According to PBEsol on HSE06 geometries, F on C's site next to a vacancy of Si in 4H-SiC [P63mc] (4H polytype, charge 0, spin 1/2, on the hexagonal site of C and the quasi-cubic site of Si, about C1 symmetry, nucleus: C with 4 Si at 1.87 to 1.90 Å, 2.93 Å from the atom with the most spin) has a carbon-13 contact hyperfine coupling of 12.4 MHz, an anisotropic ¹³C HFC A_aniso (A∥ = A_iso + 2A_aniso) of 2.84 MHz and a spin-up minus spin-down electron count in the atom's Voronoi cell of 0.027 electrons.